Computed values

Ti3Mo5 in C2/m by EAM (force field) => shear modulus (Hill average) 87.75 GPa, Young's modulus (Hill average) 227.4 GPa, Poisson's ratio (Hill average) 0.296, longitudinal speed of sound in a polycrystal 6.167 km/s, transverse speed of sound in a polycrystal 3.321 km/s, elastic Debye temperature 435.7 K
monoclinic AuCuNi8 in C2/m by EAM (force field) => shear modulus (Hill average) 67.54 GPa, Young's modulus (Hill average) 177.8 GPa, highest zone-centre vibration of the computed cell 292.6 cm⁻¹, energy of mixing from Ni4Cu and Ni4Au in the Immm structure -10.34 meV/atom, Poisson's ratio (Hill average) 0.316, longitudinal speed of sound in a polycrystal 4.893 km/s
cubic RhCa8 in Fm-3m by PET-OMat-S (machine-learned potential) => shear modulus (Hill average) 8.55 GPa, Young's modulus (Hill average) 22.21 GPa, elastic constant C11 25.06 GPa, elastic constant C12 15.07 GPa, elastic constant C44 12.25 GPa, Poisson's ratio (Hill average) 0.299
tetragonal Ni2Ru4ScHf5 in I4/mmm by MACE-MPA-0 (machine-learned potential) => shear modulus (Hill average) 65.65 GPa, Young's modulus (Hill average) 173.2 GPa, highest zone-centre vibration of the computed cell 246.9 cm⁻¹, energy of mixing from Sc3Ru2Ni and Hf3Ru2Ni in the P4/mmm structure -13.86 meV/atom, Poisson's ratio (Hill average) 0.319, longitudinal speed of sound in a polycrystal 4.518 km/s
monoclinic NiCo2Al12 in C2/m by EAM (force field) (remark: doubtful: it relaxed to a cell whose proportions differ from the given one's by over 8%) => shear modulus (Hill average) 41.11 GPa, Young's modulus (Hill average) 108.3 GPa, highest zone-centre vibration of the computed cell 369.7 cm⁻¹, energy of mixing from Al4Co and Al4Ni in the Cmmm structure -7.024 meV/atom, Poisson's ratio (Hill average) 0.318, longitudinal speed of sound in a polycrystal 6.453 km/s
cubic Ba4O3 in P-43m by N12 => shear modulus (Hill average) 10.37 GPa, Young's modulus (Hill average) 28.27 GPa, elastic constant C11 43.16 GPa, elastic constant C12 29.93 GPa, elastic constant C44 14.03 GPa, Poisson's ratio (Hill average) 0.363
tetragonal Cu4Pt5Co in P4/mmm by EAM (force field) => shear modulus (Hill average) 55.06 GPa, Young's modulus (Hill average) 151.4 GPa, elastic constant C11 293.1 GPa, elastic constant C12 139.2 GPa, elastic constant C13 181.8 GPa, elastic constant C33 223.5 GPa
orthorhombic Ti2HfSb in Cmcm by PET-MAD-S 1.6 (machine-learned potential) => shear modulus (Hill average) 36.99 GPa, Young's modulus (Hill average) 99.47 GPa, Poisson's ratio (Hill average) 0.344, longitudinal speed of sound in a polycrystal 4.305 km/s, transverse speed of sound in a polycrystal 2.097 km/s, elastic Debye temperature 260.4 K
monoclinic At2Br in C2 by rVV10 => shear modulus (Hill average) 5.24 GPa, Young's modulus (Hill average) 14.07 GPa, Poisson's ratio (Hill average) 0.343
tetragonal Cd2AgBSe4 in I-4 by PET-MAD-S 1.6 (machine-learned potential) => shear modulus (Hill average) 21.17 GPa, Young's modulus (Hill average) 56.85 GPa, elastic constant C11 80.53 GPa, elastic constant C12 50.69 GPa, elastic constant C13 50.44 GPa, elastic constant C33 77.55 GPa
rhombohedral Cu12PtCo in R-3 by EAM (force field) (remark: not the ground state) => shear modulus (Hill average) 56.08 GPa, Young's modulus (Hill average) 144.5 GPa, elastic constant C11 209.6 GPa, elastic constant C12 74.89 GPa, elastic constant C13 56.34 GPa, elastic constant C33 229.1 GPa
tetragonal NiCo4Si10 in I4/mmm by GFN1-xTB (tight binding) => shear modulus (Hill average) 40.01 GPa, Young's modulus (Hill average) 110.1 GPa, elastic constant C11 218.0 GPa, elastic constant C12 106.5 GPa, elastic constant C13 128.9 GPa, elastic constant C33 174.0 GPa
rhombohedral CuRb2Cs3Sb2 in R-3m by GGA-PBEsol => shear modulus (Hill average) 6.92 GPa, Young's modulus (Hill average) 18.01 GPa, elastic constant C11 29.11 GPa, elastic constant C12 11.29 GPa, elastic constant C13 4.06 GPa, elastic constant C33 39.20 GPa
hexagonal InHf5 in P-62m by MACE-MPA-0 (machine-learned potential) => shear modulus (Hill average) 45.01 GPa, Young's modulus (Hill average) 119.3 GPa, elastic constant C11 161.9 GPa, elastic constant C12 87.06 GPa, elastic constant C13 84.31 GPa, elastic constant C33 193.8 GPa
Zn3GaAlN4 in Cc by SevenNet-l3i5 (machine-learned potential) => shear modulus (Hill average) 29.11 GPa, Young's modulus (Hill average) 79.06 GPa, Poisson's ratio (Hill average) 0.358
monoclinic Ta4HfCN3 in Cm by PET-OMAD-S (machine-learned potential) => shear modulus (Hill average) 134.1 GPa, Young's modulus (Hill average) 347.2 GPa, highest zone-centre vibration of the computed cell 685.8 cm⁻¹, energy of mixing from HfTa4N4 and HfTa4C4 in the I4/m structure 11.66 meV/atom, Poisson's ratio (Hill average) 0.294, longitudinal speed of sound in a polycrystal 5.518 km/s
WGaSe4 in C2/m by r2SCAN meta-GGA => shear modulus (Hill average) 28.05 GPa, Young's modulus (Hill average) 72.27 GPa, Poisson's ratio (Hill average) 0.288, longitudinal speed of sound in a polycrystal 3.625 km/s, transverse speed of sound in a polycrystal 1.977 km/s, elastic Debye temperature 234.4 K
cubic Ca3PBr3 in Pm-3m by HSE06 hybrid DFT => shear modulus (Hill average) 25.59 GPa, Young's modulus (Hill average) 62.88 GPa, elastic constant C11 88.73 GPa, elastic constant C12 13.57 GPa, elastic constant C44 19.69 GPa, Poisson's ratio (Hill average) 0.229
monoclinic NiPt2Fe in C2/m by MACE-MPA-0 (machine-learned potential) => shear modulus (Hill average) 91.15 GPa, Young's modulus (Hill average) 239.9 GPa, elastic constant C11 338.3 GPa, elastic constant C12 186.9 GPa, elastic constant C13 175.6 GPa, elastic constant C33 241.2 GPa
BaP3 in C2/m by PET-OMat-S (machine-learned potential) => shear modulus (Hill average) 20.33 GPa, Young's modulus (Hill average) 51.55 GPa, Poisson's ratio (Hill average) 0.268, longitudinal speed of sound in a polycrystal 4.129 km/s, transverse speed of sound in a polycrystal 2.325 km/s, elastic Debye temperature 261.9 K
triclinic TiTa3Nb2Hf2C8 in P1 by MACE-MPA-0 (machine-learned potential) => shear modulus (Hill average) 214.4 GPa, Young's modulus (Hill average) 526.8 GPa, highest zone-centre vibration of the computed cell 713.2 cm⁻¹, energy of mixing from HfNbTi2C4 and HfNbTa2C4 in the C2/m structure -12.69 meV/atom, Poisson's ratio (Hill average) 0.229, longitudinal speed of sound in a polycrystal 7.382 km/s
monoclinic Fe13Si2 in C2/m by r2SCAN meta-GGA (remark: doubtful) => shear modulus (Hill average) 69.60 GPa, Young's modulus (Hill average) 184.2 GPa, Poisson's ratio (Hill average) 0.323, longitudinal speed of sound in a polycrystal 5.945 km/s, transverse speed of sound in a polycrystal 3.039 km/s, elastic Debye temperature 449.2 K
monoclinic Zr2HfBa2O8 in C2/m by r2SCAN meta-GGA => shear modulus (Hill average) 41.48 GPa, Young's modulus (Hill average) 110.6 GPa, energy of mixing from Ba2Hf3O8 and Ba2Zr3O8 in the C2/m structure -4.173 meV/atom, Poisson's ratio (Hill average) 0.333, longitudinal speed of sound in a polycrystal 5.295 km/s, transverse speed of sound in a polycrystal 2.651 km/s
trigonal V2HfBaO8 in P-3m1 by r2SCAN meta-GGA => shear modulus (Hill average) 31.07 GPa, Young's modulus (Hill average) 81.43 GPa, elastic constant C11 137.6 GPa, elastic constant C12 69.40 GPa
orthorhombic Ga2CuBa in Cmcm by PET-MAD-S 1.6 (machine-learned potential) => shear modulus (Hill average) 29.60 GPa, Young's modulus (Hill average) 75.10 GPa, Poisson's ratio (Hill average) 0.269, longitudinal speed of sound in a polycrystal 3.885 km/s, transverse speed of sound in a polycrystal 2.185 km/s, elastic Debye temperature 255.3 K
monoclinic BiScSe3 in P21/m by SevenNet-l3i5 (machine-learned potential) => shear modulus (Hill average) 13.48 GPa, Young's modulus (Hill average) 35.26 GPa, Poisson's ratio (Hill average) 0.308, longitudinal speed of sound in a polycrystal 2.943 km/s, transverse speed of sound in a polycrystal 1.550 km/s, elastic Debye temperature 167.8 K
monoclinic PbSbO2I in P21/m by MACE-MPA-0 (machine-learned potential) => shear modulus (Hill average) 15.95 GPa, Young's modulus (Hill average) 40.57 GPa, Poisson's ratio (Hill average) 0.271, longitudinal speed of sound in a polycrystal 2.795 km/s, transverse speed of sound in a polycrystal 1.566 km/s, elastic Debye temperature 177.7 K
monoclinic Cd3MgSeTe3 in Pm by PET-OMAD-S+D3(BJ) (machine-learned potential) => shear modulus (Hill average) 11.93 GPa, Young's modulus (Hill average) 32.88 GPa, highest zone-centre vibration of the computed cell 285.6 cm⁻¹, energy of mixing from Cd4SeTe3 and Mg4SeTe3 in the Amm2 structure 2.376 meV/atom, Poisson's ratio (Hill average) 0.378, longitudinal speed of sound in a polycrystal 3.328 km/s
monoclinic Cd4Se2STe in Cm by Stillinger-Weber (force field) => shear modulus (Hill average) 29.09 GPa, Young's modulus (Hill average) 73.51 GPa, highest zone-centre vibration of the computed cell 347.7 cm⁻¹, energy of mixing from Cd4Se3Te and Cd4S3Te in the Cm structure 3.065 meV/atom, Poisson's ratio (Hill average) 0.264, longitudinal speed of sound in a polycrystal 4.020 km/s
Fe4CoNi15 in P4/mmm by SevenNet-0 (machine-learned potential) => shear modulus (Hill average) 57.30 GPa, Young's modulus (Hill average) 155.2 GPa, elastic constant C11 224.2 GPa, elastic constant C12 155.0 GPa, elastic constant C13 154.7 GPa, elastic constant C33 221.3 GPa
TaCo2Ni in R-3m by EAM (force field) => shear modulus (Hill average) 79.11 GPa, Young's modulus (Hill average) 211.9 GPa, elastic constant C11 344.6 GPa, elastic constant C12 178.3 GPa, elastic constant C13 146.7 GPa, elastic constant C33 344.4 GPa
monoclinic YLaNa2Te4 in P2/m by GGA-PBEsol => shear modulus (Hill average) 17.56 GPa, Young's modulus (Hill average) 44.20 GPa, Poisson's ratio (Hill average) 0.259, longitudinal speed of sound in a polycrystal 3.260 km/s, transverse speed of sound in a polycrystal 1.861 km/s, elastic Debye temperature 193.7 K